Calculated properties

| Compound | Case | Theory | Remark | Result |
|---|---|---|---|---|
| Si28B6P4O75 glass (a borophosphosilicate with Si, B and P in the atomic proportions 14:3:2) | one N2 molecule | r2SCAN on r2SCAN+rVV10 geometries | not checked against measurements; the glass is a bond-switching model | barrier to permeation (highest point of the easiest path through the glass, relative to the free gas, median over 5 cells) 1.19 eV; barrier to diffusion (highest point of the easiest path through the glass, relative to the lowest site, median over 5 cells) 1.19 eV |
| phosphosilicate glass with one P to eight Si (modelled as Si32P4O74) | one Cl2 molecule, at one cell's bottleneck, in a ring of 9 Si, 1 P and 10 O atoms, centred 1.9 Å from the nearest atom of the undisturbed glass, closest contact Cl to O 2.76 Å | PBE0-D3(BJ) on r2SCAN+rVV10 geometries | not checked against measurements; the glass is a bond-switching model | barrier to permeation (highest point of the easiest path through the glass, relative to the free gas) 1.50 eV; barrier to diffusion (highest point of the easiest path through the glass, relative to the lowest site) 1.49 eV |